DFT results

compound & symmetry & method & result \\
\hline
BrCl2PbTl & Cmcm & r2SCAN+rVV10 & formation energy from the elements -1.23 eV per atom \\
Cl7ReW & C2/m & r2SCAN+U+rVV10 & cell volume per atom 24.2 Å^3/atom \\